Calculated properties

| Compound | System | Functional | Remark | Initial-state O 1s core-level binding energy shift relative to the O average in the defect-free film [eV] | Defect-induced initial-state shift in the O 1s binding energy of the same atom [eV] |
|---|---|---|---|---|---|
| amorphous In-Ga-Zn-O (In:Ga:Zn = 2:1:2) | O atom (bonded to 4 In; 3.40 Å from the defect) at an O vacancy holding two H (charge 0; as two H on metals; the missing O was bonded to 1 In, 1 Ga and 1 Zn; nearest metals Ga at 1.7 Å, Zn at 2.1 Å, In at 2.2 Å, Zn at 3.4 Å and Ga at 3.5 Å) | DFT (r2SCAN) | not checked against measurements; a learned potential made the glass; with the core hole its sign may differ | -0.05 | 0.10 |